Simulation summary

RPBE ΔSCF on r2SCAN+rVV10 geometries predicts that an N atom (in C8H24N4Ta; bonded to 2 C and Ta, and to Si of the surface) of reacted Ta(NMe2)5 (split into C8H24N4Ta (on Ni and Si) and C2H6N (on Ni and Si)) on clean (010)-oriented NiSi surface (Pnma convention, b shorter than a and c) (coverage 0.44 per nm²) (remark: its lab check passed, but had no case like this; the thin slab distorts; the surface is metastable, as it has a lower form; other products may be lower) has a core-level N 1s binding energy (from the Fermi level, calibrated to one measured line) of 399.70 eV.
PBEsol ΔSCF on r2SCAN+rVV10 geometries gives an N atom (in a molecule with no bond to the surface; bonded to 2 H and C; accepting an H bond from O, donating an H bond to O) of intact adsorbed tBuNH2 on hydroxylated α-cristobalite SiO2(101) (single silanols, 4.9 OH/nm²) (coverage 0.61 per nm²) (remark: its lab check passed, but had no case like this) a core-level N 1s binding energy (from the vacuum level of the adsorbate-free surface, calibrated to one measured line) of 405.02 eV.
HSE06 ΔSCF on r2SCAN+rVV10 geometries gives a surface N atom (bonded to 3 Si; 2.0 Å below the adsorbate-free surface's top heavy atom) beside reacted BCl3 (split into BCl2 (on N) and Cl (on Si)) on bare (10-10) β-Si3N4 (coverage 0.76 per nm²) (remark: its lab check passed, but had no case like this; other products may be lower) a core-level N 1s binding energy (from the vacuum level of the adsorbate-free surface, calibrated to one measured line) of 403.56 eV and a core-level N 1s binding-energy shift (relative to the substrate's own line) of -0.02 eV.
HSE06 ΔSCF on r2SCAN+rVV10 geometries gives a surface N atom (bonded to 2 H and Ga, and to Mo of the adsorbate; 0.1 Å above the adsorbate-free surface's top heavy atom) beside intact adsorbed MoO2Cl2 on GaN(10-10) surface with every topmost Ga capped by one NH2 and every topmost N by one H (coverage 1.01 per nm²) (remark: its lab check passed, but had no case like this) a core-level N 1s binding energy (from the vacuum level of the adsorbate-free surface, calibrated to one measured line) of 402.39 eV and a core-level N 1s binding-energy shift (relative to the substrate's own line) of 1.21 eV.
PBEsol ΔSCF on r2SCAN+rVV10 geometries predicts that an N atom (in C8H24N4Ta; bonded to 2 C and Ta; one of 3 alike) of the adsorbed product of the step O-H* + Ta(NMe2)5 → O-Ta(NMe2)4* + HNMe2 on amorphous HfO2 with 6.7 OH groups/nm² (coverage 0.84 per nm²) (remark: its lab check passed, but had no case like this; one small patch, and a learned potential made the glass; the product may have lower forms) has a core-level N 1s binding energy (from the vacuum level of the adsorbate-free surface, calibrated to one measured line) of 402.86 eV.
HSE06 ΔSCF on r2SCAN+rVV10 geometries gives a surface N atom (bonded to 3 H and Al; donating an H bond to N, donating an H bond to O; 0.1 Å above the adsorbate-free surface's top heavy atom) beside reacted acetylacetone (enol) (split into C5H7O2 (with no bond to the surface) and H (on N)) on AlN(10-10) surface with every topmost Al capped by one NH2 and every topmost N by one H (coverage 1.08 per nm²) (remark: its lab check passed, but had no case like this; other products may be lower) a core-level N 1s binding energy (from the vacuum level of the adsorbate-free surface, calibrated to one measured line) of 404.10 eV and a core-level N 1s binding-energy shift (relative to the substrate's own line) of 3.17 eV.